Computed values

Ge(100) (2×1) reconstructed surface with every dimer atom capped by one H, reaction Ge-H* + AsH3 → Ge-AsH2* + H2, 1.28 nm² cell | r2SCAN+rVV10 | interatomic distance across the newly formed As–Ge bond in the relaxed product 2.44 Å